| Formula | System | Theory | Change in the cation's energy on relaxing from the neutral's geometry [eV] |
|---|---|---|---|
| gaseous Ru(Me-amd)2(CO)2 | name: dicarbonylbis(N,N'-dimethylacetamidinato)ruthenium | ωB97M-V//ωB97X-D3(BJ) | -0.30 |